DFT results

Within PET-OMat-S (machine-learned potential), tetragonal Fe₈S₄Te₃Se in I4mm, tetragonal (remark: doubtful: it includes the strain energy of another functional's geometry) is found to have a mixing enthalpy with respect to P4mm Fe₂SSe and P4mm Fe₂STe of -0.902 meV atom⁻¹.